Calculated properties

Task: estimate the GGA-PBE result for monoclinic VFe5Sn2Ge2 (Cm).
Answer: average volume per atom 15.1 Å^3/atom

Q: What does GGA-PBEsol give for trigonal HfZrGeO6 (P3m1)?
A: The formation energy from the elements is -2.73 eV per atom.

Task: estimate the HSE03 result for rhombohedral H3Cu2O3I (R-3m) (remark: doubtful).
Answer: largest local spin magnetic moment μ_spin 0.753 Bohr magnetons

Q: What does r2SCAN meta-GGA give for hexagonal NbMoSe4 (P-6m2)?
A: The density of states within about 0.2 eV of the Fermi energy is 0.461 states/eV per atom.